DFT results

Task: estimate the DFT (r2SCAN) result for ThRu₂GeSi (I4mm).
Answer: Im ε_inter at ħω = 3 eV 11 and Im ε_inter at ħω = 5 eV 12

Task: estimate the DFT (r2SCAN) result for Ba3ZnIn2 (Cmmm).
Answer: Im ε_inter at ħω = 0.5 eV 64, Im ε_inter at ħω = 0.75 eV 37, Im ε_inter at ħω = 1 eV 23, Im ε_inter at ħω = 1.25 eV 19, Im ε_inter at ħω = 1.5 eV 19 and Im ε_inter at ħω = 2 eV 15